Computed values

## adsorbed WOCl$_2$ on Si-terminated tetragonal WSi$_2$(112)
rev-vdW-DF2 results
remark: some starts fell apart, so it may be short-lived
W-O bond length within the adsorbate: 2.07 Å